First-principles data

| compound | space group | case | method | remark | result | experiment |
|---|---|---|---|---|---|---|
| CuAl5 | P-3m1 | ε_[0001] = -4.5%, uniaxial | MACE-MPA-0 (machine-learned potential) | - | lowest zone-centre optic mode frequency (negative when imaginary) 19.38 cm^-1 | - |
| VCrBr6 | - | 2D sheet | DFT-HSE06 | doubtful: the run may have ended in a false, metastable or unconverged electronic or spin state | calculated E_gap 0.00 eV | - |
| rock-salt SnC | - | - | DFT-PBEsol | - | mean atomic volume 13.3 Å^3/atom | - |
| Cu4Al3 | C2/m | (001) in-plane biaxial strain of -1% | EAM (force field) | - | strain energy 1.223 meV/atom; mean biaxial stress (tension positive) -1.550 GPa | - |
| Ag10Cu2Sn3Sb | Pm | - | DFT-r2SCAN | - | mean atomic volume 18.2 Å^3/atom | - |
| spinel ZnGa2O4 | Fd-3m | - | DFT-PBE | - | ΔE_f -1.77 eV/atom | - |
| TiTaO4 | P-4m2 | - | DFT-PBEsol | without LO-TO splitting | ω_max(Γ) 694 cm^-1 | - |
| Fe2PdMn | P3m1 | (0001) in-plane biaxial strain of +2% | SevenNet-l3i5 (machine-learned potential) | not the ground state; doubtful: it relaxed to a cell whose proportions differ from the given one's by over 8% | strain energy -8.594 meV/atom; mean biaxial stress (tension positive) 2.623 GPa | - |
| Tl2S | P63/mmc | - | DFT-PBEsol | - | mass per unit volume 9.488 g cm⁻³; mean NN distance 3.099 Å; unit-cell parameter a 5.219 Å; c 6.541 Å; average distance from the Tl site to its first coordination shell 3.337 Å | Tl2S (R-3): density = 8.39 g/cm³ (298 K) |
| Si4Ge3C | P-43m | under biaxial strain of +3% in the (001) plane, other dimensions fixed | PET-MAD-S 1.6 (machine-learned potential) | - | strain energy 22.30 meV/atom; mean biaxial stress (tension positive) 6.209 GPa | - |
| In2Al3P2As3 | R3m | (11-20) in-plane biaxial strain of -1% | DFT-PBEsol | - | c 49.37 Å; mass per unit volume 4.211 g cm⁻³; mean NN distance 2.425 Å; shortest Al–neighbor distance in the first coordination shell 2.344 Å; maximum first-shell bond length around aluminum 2.475 Å; lattice strain Δd/d_0 of the (11-20) planes 0.711 % | - |
| InBN2 | R32 | - | rev-vdW-DF2 | - | mean atomic volume 12.9 Å^3/atom | - |
| CsMn2P2 | I4/mmm | (001) in-plane biaxial strain of -0.8% | PW91 | - | magnetic moment 0.70 μB per atom | - |
| carobbiite (KF) | - | (001) in-plane biaxial strain of +2.4% | PBE0@PBE | - | calculated E_gap 8.93 eV | unstrained KF (NaCl structure, Fm-3m): band gap = 11.0 eV (approximate value) |
| Ni4GeSi | P-6m2 | constrained to the Pt4GeSi lattice | DFT-PBEsol | - | DOS near E_F (about ±0.2 eV) 0.786 states/eV per atom | - |
| ZnCdSn2O6 | Cm | ε_[001] = -1.5%, uniaxial | SevenNet-l3i5 (machine-learned potential) | - | mean atomic volume 13.8 Å^3/atom | - |
| Hf2ZrTaO8 | Amm2 | - | DFT-PBEsol | - | mean atomic volume 10.8 Å^3/atom | - |
| cubic KTaO3 | - | ε_[110] = +1.5%, uniaxial | HSE06@PBE | - | calculated E_gap 3.89 eV | unstrained KTaO3 (Pm-3m): band gap = 3.4 eV |
| AlGa3P4 | P-43m | (001) in-plane biaxial strain of +3% | DFT-PBEsol | without LO-TO splitting | ω_max(Γ) 414 cm^-1 | - |
| SbBN2 | Pmmn | - | rev-vdW-DF2 | - | mean atomic volume 11.7 Å^3/atom | - |
| BaSrTi2O6 | I4mm | (100) in-plane biaxial strain of -1% | DFT-PBEsol | - | mean atomic volume 12.2 Å^3/atom | - |
| RuNi2Cu | P-6m2 | - | PET-OMat-S (machine-learned potential) | - | c44 70.07 GPa; ν (Hill average) 0.320; longitudinal wave speed c_L in a polycrystal 5.528 km/s; polycrystalline transverse sound velocity 2.843 km/s; Debye temperature (elastic) 414.6 K | - |
| Mn3PtCu2Al6 | P2/m | at 4.5 GPa | revTPSS | - | magnetic moment 0.53 μB per atom | - |
| TaNbC2 | P-6m2 | (0001) in-plane biaxial strain of +1.6% | PET-OMat-S (machine-learned potential) | - | strain energy 9.794 meV/atom; mean biaxial stress (tension positive) 7.119 GPa | - |